| Crystal | Space group | Case | Theory | Remark | Result |
|---|---|---|---|---|---|
| the gas-phase oxidative addition Ni(PF3)3 + CH3CH2I → Ni(C2H5)I(PF3)3 | - | - | ωB97M-V//ωB97X-D3(BJ) | - | Eckart tunnelling correction κ for the highest-energy TS at 100 °C 1.1; Eckart tunnelling correction κ for the highest-energy TS at 200 °C 1.1; Eckart tunnelling correction κ for the highest-energy TS at 300 °C 1; Eckart tunnelling correction κ for the highest-energy TS at 400 °C 1 |
| TiC | Fm-3m | Bi migration by the vacancy mechanism, on Ti's site, paired with a vacancy of Ti, rich limits set by the pure elements or spontaneous vacancies, ignoring other compounds | RPBE on r2SCAN geometries | the same calculation in r2SCAN missed its lab check; a lower path may be missing; diffusion in real samples may be far faster | Q with thermal equilibrium vacancies (Ti-rich limit) 6.44 eV; Q with thermal equilibrium vacancies (C-rich limit) 5.94 eV |
| reaction Rh(EtCp)(chd)* → Rh(EtCp)* + chd* on Rh(100) | - | chd: 1,3-cyclohexadiene | harmonic transition-state theory on optB88-vdW//rev-vdW-DF2 | the same calculation in rev-vdW-DF2 missed its lab check on barriers; the path may rise further; only an estimate, as no saddle converged | 200 °C forward rate constant, log10(k/s⁻¹) 11.2; 300 °C forward rate constant, log10(k/s⁻¹) 11.5; 400 °C forward rate constant, log10(k/s⁻¹) 11.6; log10 of the reverse rate coefficient in s⁻¹ per surface site at 300 °C, for unit coverages of the reacting species -11.6; log10 of the reactive sticking probability at 300 °C 0.0 |
| beta-gallium(III) oxide | - | pair made of lithium on the gallium site and tin on the gallium site ($\mathrm{Li_{Ga}}$–$\mathrm{Sn_{Ga}}$), ground-state structure at each charge state q | r2SCAN | not checked against measurements | ΔV$_{rel}$ (q = -1, E$_F$ = E$_V$) 8.4 Å3; relaxation volume of the defect with charge -1, electron chemical potential at the CBM 1.2 Å3; linear strain dependence of the formation energy under in-plane biaxial tension on (001), defect charge -1, Fermi level pinned at the valence band edge -122 meV/%; strain derivative of the defect formation energy under uniaxial tension along [100], charge state -1, Fermi level at the VBM -30 meV/% |
| unsupported 8-cation-layer (110) slab cleaved from ferroelectric o-ZrO$_2$ (Pca21) | - | polar along c, each face carrying 3 × 2 F in place of 3 O per 37 Å² | r2SCAN+rVV10 | not checked against measurements; it may have no barrier to the lower form; only metastable | avg. bond length of surface F (bound to 1 cation) 1.88 angstrom; average Bader charge of surface F bonded to 1 cation -0.65 e; mean bond distance from surface F to its 2 nearest-neighbor cations 2.16 angstrom; average Bader charge on surface F atoms bonded to 2 cations -0.76 e; mean bond distance from surface F to its 3 nearest-neighbor cations 2.27 angstrom; average Bader charge on surface F atoms bonded to 3 cations -0.78 e |
| pre-reaction complex of the gas-phase insertion TiI₄ + GeH₂ → Ti(GeH₂I)I₃ | - | total electron spin 0 | r2SCAN-D4//ωB97X-D3(BJ) | not checked against measurements | H − H(separated reactants) at 298 K -94.6 kJ/mol |
| 4H-silicon carbide | P6$_3$mc | pair made of phosphorus on the silicon site and a fluorine interstitial defect ($\mathrm{P_{Si}}$–$\mathrm{F_{i}}$), 4H polytype, charge 0, Cs symmetry, local vibrational mode: the highest of 2 found about its light atoms, mostly of atoms other than the defect's P and F, in a phonon gap | RPBE at r2SCAN's lattice | its lab check passed, but had no case like this; further local modes may be missing | harmonic frequency 695 cm^-1 |
| non-crystalline In-Ga oxide of metal composition In:Ga = 1:5 | - | In atom (bonded to 6 O; 3.65 Å from the defect) at interstitial H (charge -1; as a hydroxyl; nearest metals Ga at 2.3 Å, Ga at 2.8 Å, Ga at 2.8 Å, Ga at 2.8 Å and Ga at 3.2 Å) | r2SCAN | not checked against measurements; a learned potential made the glass; the structure isn't a minimum in HSE06; metals trap two of the electrons, and in HSE06 such forms are almost never as stable as charge +1; without the cell's charged background, about 0.2 eV higher per unit of positive charge; with the core hole its sign may differ | initial-state ΔBE(In 1s) vs. the In mean in the defect-free film -0.01 eV; In 1s binding energy shift in the initial-state approximation, relative to the same atom without the defect 0.09 eV |
| diffusion of Au along the Σ11 (113)[1$\bar{1}$0] symmetric tilt GB in fcc Cu | - | - | RPBE | the same calculation in r2SCAN missed its lab check | E$_m$ of the Au–vacancy complex on Cu sites, ∥ [1$\bar{1}$0] 0.43 eV; E$_m$ of the Au–vacancy complex on Cu sites, ∥ [33$\bar{2}$] 0.86 eV |
| H at an interstitial site in amorphous In-Si-Zn oxide (In:Si:Zn = 3:1:2 at. ratio) | - | model 6 (145 atoms/cell), Fermi level at E$_C$, reservoir ½H$_2$ | HSE06 | a learned potential made the glass; not checked against measurements; includes a lasting rearrangement of the glass | formation energy of a hydroxyl with two nearby trapped electrons at the most stable site in charge state -1 -0.25 eV |
| H-precovered InN(000$\bar{1}$) | - | reaction InCH3(g) → InCH3* (adsorption of a growth species), H adatoms at 0.75 per surface atom, 1.30 nm² cell | RPBE//r2SCAN+rVV10 | not checked against measurements | energy change on adsorption ΔE -0.56 eV |
| zinc-blende InP | F-43m | Be on In's site next to O on P's site, charge 0, C3v symmetry, local vibrational mode: the 6th highest of 8, in a phonon gap | r2SCAN | its lab check passed, but had no case like this | harmonic frequency 256 cm^-1; harmonic frequency ω with the defect oxygen atom labeled as ¹⁸O instead of ¹⁶O 255 cm^-1 |
| gas-phase adduct of Ta(CH$_3$)Cl$_2$F$_2$ with HF preceding protonolysis to TaCl$_2$F$_3$ and CH$_4$ | - | S = 0 | PBE0-D3(BJ)//ωB97X-D3(BJ) | not checked against measurements | H − H(separated reactants) at 298 K -14.8 kJ/mol |
| magnesium aluminum oxide spinel | - | manganese on the magnesium site ($\mathrm{Mn_{Mg}}$) | HSE06 | this method missed its lab check on levels | no-phonon line energy for electron trapping by the defect in charge state +1 5.14 eV; d$_{FC}$ (electron capture, initial charge state +1) 1.50 eV; mean phonon energy of the q → q − 1 electron-capture transition with q = +1 87 meV; lower limit of the Huang-Rhys parameter for electron capture at q = +1 17.3; classical energy barrier to non-radiative electron capture by the defect in charge state +1 2.20 eV; peak photon energy emitted if electron capture by the +1 charge state is radiative 3.64 eV |
| a (001) superlattice of anatase TiO2 and ZrO2 | - | 2 and 1 cation planes in turn, stress-free, space group C2/c | PBEsol | not checked against measurements | softest optical mode frequency at Γ (36 atoms per cell, LO-TO splitting not included) 35 cm^-1; highest zone-centre optical phonon frequency in the 36-atom cell without LO-TO splitting 835 cm^-1 |
| sapphire (aluminum oxide) | - | pair made of chlorine on the oxygen site and zirconium on the aluminum site ($\mathrm{Cl_{O}}$–$\mathrm{Zr_{Al}}$), charge 0, spin 1, about C1 symmetry, nucleus: Zr with 5 O at 2.11 to 2.31 Å and 1 Cl at 2.35 Å, part of the defect and with the most spin | PBEsol on HSE06 geometries | the ground state is unsure | atomic spin population (Voronoi partitioning) 1.188 electrons |
| tantalum mononitride | P$\bar{6}$m2 | V_Ta–S complex, S in 2-fold N coordination | RPBE on rescaled r2SCAN geometries | not checked against measurements; the small cell strains the interstitial, raising its energy | vacancy trapping energy of interstitial sulfur neglecting zero-point energy (positive when trapping is favorable) 3.62 eV; S–vacancy binding energy (relative to interstitial S, positive for attraction, with r2SCAN ZPE correction) 3.67 eV |
| gas-phase proton-transfer reaction Si(CH$_3$)$_3$(NH$_2$) + NH$_3$ → Si(CH$_3$)$_2$(NH$_2$)$_2$ + CH$_4$ | - | - | transition-state theory with Eckart tunneling on PBE0-D3(BJ)//ωB97X-D3(BJ) | the same calculation in ωB97M-V missed its lab check on rates | base-10 logarithm of the limiting high-pressure rate constant k$_∞$ in cm³ molecule⁻¹ s⁻¹ at 100 °C -39.9; base-10 logarithm of the limiting high-pressure rate constant k$_∞$ in cm³ molecule⁻¹ s⁻¹ at 200 °C -34.5; base-10 logarithm of the limiting high-pressure rate constant k$_∞$ in cm³ molecule⁻¹ s⁻¹ at 300 °C -30.9; base-10 logarithm of the limiting high-pressure rate constant k$_∞$ in cm³ molecule⁻¹ s⁻¹ at 400 °C -28.3 |
| reactant-side complex on the gas-phase abstraction pathway from W(CH$_3$)$_6$ + O to W(CH$_2$)(CH$_3$)$_5$ + OH | - | triplet spin state | ωB97X-D3(BJ) | - | relative entropy at 298 K and 1 bar (vs. separated reactants) -95.1 J/(mol K); sum of Hirshfeld atomic charges Σq over the fragment from reactant 1 -0.01 e; summed atomic spin populations Σρ_spin of the reactant 1 fragment 0.04 |
| reaction AlH3(N(CH3)3)* → AlH2(N(CH3)3)* + H* on Al/Cu-terminated θ-CuAl2(101) | - | - | optB88-vdW//rev-vdW-DF2 | the same calculation in rev-vdW-DF2 missed its lab check; the path may not begin at the reactant's pose; it probably has a faster way to split | E$_{TS}$ − E(gas-phase reactant) -0.89 eV |
| reaction AlCpI2* → AlI2* + (Cp)* on Al-terminated D023-ZrAl3(110) | - | - | harmonic transition-state theory on optB88-vdW//rev-vdW-DF2 | the same calculation in rev-vdW-DF2 missed its lab check on barriers | 200 °C forward rate constant, log10(k/s⁻¹) 8.5; 300 °C forward rate constant, log10(k/s⁻¹) 9.2; 400 °C forward rate constant, log10(k/s⁻¹) 9.6; log10 of the reverse rate coefficient in s⁻¹ per surface site at 300 °C, for unit coverages of the reacting species 7.8; log10 of the reactive sticking probability at 300 °C 0.0 |
| zirconium mononitride | Fm$\bar{3}$m | Rh solute, rich limits from the elemental reference phases or the onset of spontaneous vacancy formation, neglecting secondary compound phases | PBEsol on r2SCAN geometries | the same calculation in r2SCAN missed its lab check | activation energy for Zr-vacancy-mediated diffusion at equilibrium under Zr-rich conditions, referenced to the most stable site 7.37 eV; equilibrium E$_a$ for N-vacancy-assisted diffusion from the ground-state site, Zr-rich 3.28 eV; equilibrium E$_a$ for Zr-vacancy-assisted diffusion from the ground-state site, N-rich 2.63 eV; activation energy for N-vacancy-mediated diffusion at equilibrium under N-rich conditions, referenced to the most stable site 10.43 eV |
| clean hexagonal La$_2$O$_3$(0001) | - | surface O atom (bonded to O and 4 La; 2.1 Å below the adsorbate-free surface's top heavy atom) beside reacted SF6 (split into F4S (on La) and 2 × F (on La)), coverage = 0.83/nm2 | r2SCAN+rVV10 | other products may be lower | interatomic distance between bonded O atoms 1.48 angstrom; shortest O-La bond distance 2.64 angstrom; O-La bond length (max) 2.87 angstrom |
| B1 lead(II) sulfide | - | platinum on the lead site ($\mathrm{Pt_{Pb}}$) | r2SCAN+rVV10 | - | distance between Pt and its nearest neighbor S in the +2 charge state 2.44 angstrom; off-center displacement of Pt (charge state +2) 0.01 angstrom; distance between Pt and its nearest neighbor S in the 0 charge state 2.41 angstrom; off-center displacement of Pt (charge state 0) 0.01 angstrom; distance between Pt and its nearest neighbor S in the -2 charge state 2.30 angstrom; off-center displacement of Pt (charge state -2) 1.71 angstrom |
| Mo substitution for Al at the coincidence-lattice interface between RuAl(110) and O-terminated α-quartz SiO$_2$(0001) | - | Γ = 1/1.26 atoms/nm², 10:6 interface supercell, twisted by 0°, SiO$_2$ lattice strained 1.1% and -1% | RPBE | the same calculation in r2SCAN missed its lab check; an idealized interface, with no sites tried inside the SiO2; the partner has distorted; the host has moments that may be an artifact; the interface was relaxed in a higher electronic state; the conductor would break within itself first; the fracture surfaces are metastable; the bare oxygen-rich face may have a lower form | ΔW$_{sep}$ per solute atom (Rice-Wang), solute on the RuAl fracture surface, negative for embrittlement 0.02 eV |
| tetragonal PbTiO3 | P4mm | Re on Pb's site | r2SCAN | the spin is unsure | unpaired-electron count n$_{unp}$ at a net charge of +4 1; unpaired-electron count n$_{unp}$ at a net charge of +3 2; unpaired-electron count n$_{unp}$ at a net charge of +2 1; unpaired-electron count n$_{unp}$ at a net charge of +1 0.0; unpaired-electron count n$_{unp}$ at a net charge of -1 2; unpaired-electron count n$_{unp}$ at a net charge of -3 0.0 |
| initially clean NiAl(110) with 4.3 Cl atoms added per nm² | - | recoil ejection of Cl from the surface, kick along the outward normal to the Cl atom, which has 1 Cl-Ni and 1 Cl-Al bonds to the surface and is outermost, 0.92 nm² cell at 0 K | r2SCAN molecular dynamics | not checked against measurements; the fragment may still share charge with the slab where its flight was stopped; from the kinematics of one elastic head-on hit from behind, so not a sputtering threshold | minimum He ion energy needed to transfer the threshold recoil energy 10.5 eV; minimum Ne ion energy needed to transfer the threshold recoil energy 4.16 eV; minimum Ar ion energy needed to transfer the threshold recoil energy 3.86 eV; minimum Kr ion energy needed to transfer the threshold recoil energy 4.60 eV; minimum Xe ion energy needed to transfer the threshold recoil energy 5.74 eV; threshold incident electron energy E$_{th}$ for knock-on ejection 58.8 keV |
| silicon-I | - | pair made of a boron substitutional and a tellurium substitutional ($\mathrm{B_{Si}}$–$\mathrm{Te_{Si}}$), total spin moment of 0 μB in the +1 charge state and 1 μB in the 0 charge state | r2SCAN | depends on the cell's size | generalised configuration coordinate offset ΔQ between the +1 and 0 charge states 0.34 amu^½ Å; largest single-atom relaxation between charge states +1 and 0 0.03 angstrom |
| Rh in place of one Si atom in the top plane of the Si-terminated ZrSi2(021) surface | - | axes c < a < b | BEEF-vdW on rescaled rev-vdW-DF2 geometries | the same calculation in rev-vdW-DF2 missed its lab check on pure metals | energy to replace one silicon atom with rhodium using the elemental solids as reservoirs 0.31 eV; segregation energy relative to the equivalent site 5.6 Å below the surface (negative if this site is favored) -0.65 eV |
| monoclinic Hf$_{0.5}$Zr$_{0.5}$O$_2$, space group P21/c, doped with strontium (6.25% of cation sites) and containing 3.12% compensating oxygen vacancies | - | in-plane cell vectors of the polar phase's (111) plane scaled by +2% biaxial strain, own orientation of lowest energy, one special quasi-random Hf$_{15}$Zr$_{15}$Sr$_2$O$_{62}$ cell | r2SCAN | not checked against measurements | energy relative to the polar orthorhombic Pca2_1 film -1.0 meV per formula unit |
| CO adsorbed on Al/Cu-terminated η2-CuAl (001) (b < c < a axis convention) | - | - | rev-vdW-DF2 | this method missed its lab check | energy of adsorption (negative = exothermic) -0.77 eV; E$_{form}$ (ref. CH$_4$(g), H$_2$O(g), H$_2$(g)) 1.99 eV |
| anatase titania | I4$_1$/amd | pair made of nitrogen on the oxygen site and nitrogen on the oxygen site ($\mathrm{N_{O}}$–$\mathrm{N_{O}}$), charge +1, spin 1/2, about Cs symmetry, nucleus: Ti with 5 O at 1.93 to 2.01 Å and 1 N at 2.05 Å, 2.05 Å from the atom with the most spin | DD-PBE0 on HSE06 geometries | not checked against measurements; this charge is never the stable one | quadrupole coupling constant eQV_zz/h for titanium-47 15.0 MHz |